DFT results

SrCa3Ni in No. 2 by r2SCAN+rVV10 (remark: metallic, and in good metals electrons carry most of the heat) → B/G 2.16, compressional wave velocity 3.57 km/s, transverse sound velocity 1.91 km/s, Debye-averaged speed of sound 2.13 km/s, Debye temperature 193 K, κph,min 0.38 W/(m K)
Ca3Rh2Si4 in No. 12 by r²SCAN (remark: metallic, and in good metals electrons carry most of the heat) → B/G 1.82, compressional wave velocity 5.75 km/s, transverse sound velocity 3.24 km/s, Debye-averaged speed of sound 3.60 km/s, Debye temperature 398 K, κph,min 0.94 W/(m K)
La2Au3Zn6 in No. 189 by r²SCAN (remark: metallic, and in good metals electrons carry most of the heat) → B/G 4.44, compressional wave velocity 3.27 km/s, transverse sound velocity 1.36 km/s, Debye-averaged speed of sound 1.54 km/s, Debye temperature 169 K, κph,min 0.45 W/(m K)
AgSnSbSe3 in No. 11 by r2SCAN+rVV10 → B/G 1.89, compressional wave velocity 2.80 km/s, transverse sound velocity 1.56 km/s, Debye-averaged speed of sound 1.74 km/s, Debye temperature 175 K, κph,min 0.38 W/(m K)
Y2CuGa5 in No. 107 by r²SCAN (remark: metallic, and in good metals electrons carry most of the heat) → B/G 1.44, compressional wave velocity 4.49 km/s, transverse sound velocity 2.69 km/s, Debye-averaged speed of sound 2.98 km/s, Debye temperature 332 K, κph,min 0.77 W/(m K)
Zr2Zn3Ga in No. 69 by r²SCAN (remark: metallic, and in good metals electrons carry most of the heat) → B/G 1.42, compressional wave velocity 5.60 km/s, transverse sound velocity 3.37 km/s, Debye-averaged speed of sound 3.73 km/s, Debye temperature 431 K, κph,min 1.0 W/(m K)
Bi2SiO5 in No. 15 by r²SCAN → B/G 1.49, compressional wave velocity 3.45 km/s, transverse sound velocity 2.05 km/s, Debye-averaged speed of sound 2.27 km/s, Debye temperature 276 K, κph,min 0.70 W/(m K)
ZnMnSnF6 in No. 163 by r2SCAN+U → B/G 3.39, compressional wave velocity 4.71 km/s, transverse sound velocity 2.17 km/s, Debye-averaged speed of sound 2.44 km/s, Debye temperature 298 K, κph,min 0.85 W/(m K)
La2TiPdAs2O2 in No. 115 by r²SCAN → B/G 2.16, compressional wave velocity 4.61 km/s, transverse sound velocity 2.47 km/s, Debye-averaged speed of sound 2.76 km/s, Debye temperature 306 K, κph,min 0.74 W/(m K)
Ta3S4 in No. 176 by r²SCAN (remark: metallic, and in good metals electrons carry most of the heat) → B/G 1.79, compressional wave velocity 4.64 km/s, transverse sound velocity 2.63 km/s, Debye-averaged speed of sound 2.92 km/s, Debye temperature 325 K, κph,min 0.77 W/(m K)
MgInGa in No. 216 by r²SCAN (remark: metallic, and in good metals electrons carry most of the heat) → B/G 1.89, compressional wave velocity 4.13 km/s, transverse sound velocity 2.30 km/s, Debye-averaged speed of sound 2.56 km/s, Debye temperature 270 K, κph,min 0.61 W/(m K)
Sc3Ni7Ga2 in No. 166 by r²SCAN (remark: metallic, and in good metals electrons carry most of the heat) → B/G 2.06, compressional wave velocity 6.03 km/s, transverse sound velocity 3.27 km/s, Debye-averaged speed of sound 3.65 km/s, Debye temperature 456 K, κph,min 1.2 W/(m K)
alpha-SrTa2O6 by r²SCAN → B/G 1.68, compressional wave velocity 5.68 km/s, transverse sound velocity 3.28 km/s, Debye-averaged speed of sound 3.64 km/s, Debye temperature 458 K, κph,min 1.2 W/(m K)
La2IrPd3Al4 in P-4m2 by r²SCAN (remark: metallic, and in good metals electrons carry most of the heat) → B/G 4.26, compressional wave velocity 4.33 km/s, transverse sound velocity 1.83 km/s, Debye-averaged speed of sound 2.07 km/s, Debye temperature 229 K, κph,min 0.62 W/(m K)
MoPd9Au2 in No. 123 by r²SCAN (remark: metallic, and in good metals electrons carry most of the heat) → B/G 3.32, compressional wave velocity 4.46 km/s, transverse sound velocity 2.07 km/s, Debye-averaged speed of sound 2.33 km/s, Debye temperature 279 K, κph,min 0.77 W/(m K)
TiPd3Au2 in No. 65 by r²SCAN (remark: metallic, and in good metals electrons carry most of the heat) → B/G 2.78, compressional wave velocity 4.42 km/s, transverse sound velocity 2.18 km/s, Debye-averaged speed of sound 2.45 km/s, Debye temperature 291 K, κph,min 0.78 W/(m K)
Ba2Pd2In in No. 65 by r²SCAN (remark: metallic, and in good metals electrons carry most of the heat) → B/G 2.25, compressional wave velocity 3.15 km/s, transverse sound velocity 1.67 km/s, Debye-averaged speed of sound 1.86 km/s, Debye temperature 179 K, κph,min 0.38 W/(m K)
Mg2Rh5ZnB2 in No. 127 by r²SCAN (remark: metallic, and in good metals electrons carry most of the heat) → B/G 2.07, compressional wave velocity 6.06 km/s, transverse sound velocity 3.29 km/s, Debye-averaged speed of sound 3.67 km/s, Debye temperature 469 K, κph,min 1.3 W/(m K)
Cr2AsTe6 in No. 162 by r2SCAN+rVV10 (remark: metallic, and in good metals electrons carry most of the heat) → B/G 2.29, compressional wave velocity 3.44 km/s, transverse sound velocity 1.81 km/s, Debye-averaged speed of sound 2.02 km/s, Debye temperature 202 K, κph,min 0.44 W/(m K)
CH3O3PPb in No. 148 by r2SCAN+rVV10 → B/G 1.38, compressional wave velocity 2.74 km/s, transverse sound velocity 1.66 km/s, Debye-averaged speed of sound 1.84 km/s, Debye temperature 227 K, κph,min 0.58 W/(m K)
Sc6Ni16Ga7 in Fm-3m by r²SCAN (remark: metallic, and in good metals electrons carry most of the heat) → B/G 2.17, compressional wave velocity 5.71 km/s, transverse sound velocity 3.05 km/s, Debye-averaged speed of sound 3.41 km/s, Debye temperature 427 K, κph,min 1.2 W/(m K)
TiBe3 in No. 166 by r²SCAN (remark: metallic, and in good metals electrons carry most of the heat) → B/G 1.09, compressional wave velocity 9.73 km/s, transverse sound velocity 6.25 km/s, Debye-averaged speed of sound 6.86 km/s, Debye temperature 942 K, κph,min 2.6 W/(m K)
ordered Ga0.25Al0.75Sb in No. 215 by r2SCAN+rVV10 → B/G 1.74, compressional wave velocity 4.69 km/s, transverse sound velocity 2.68 km/s, Debye-averaged speed of sound 2.98 km/s, Debye temperature 288 K, κph,min 0.59 W/(m K)
ScHf4TaGe4 in No. 83 by r²SCAN (remark: metallic, and in good metals electrons carry most of the heat) → B/G 1.59, compressional wave velocity 4.86 km/s, transverse sound velocity 2.84 km/s, Debye-averaged speed of sound 3.15 km/s, Debye temperature 355 K, κph,min 0.84 W/(m K)